Task: estimate the DFT-r2SCAN result for SrFeCoSi2 [I-4m2].
Answer: colour parameter L* 70, a* -2, b* coordinate in CIELAB colour space 2 and chroma (C*ab) 3